Computed values

* trigonal HfSnS₄ [P-3m1, #164]: optB88-vdW directional harmonic mean hole mass ⟨1/m_h*⟩⁻¹ 0.762 m₀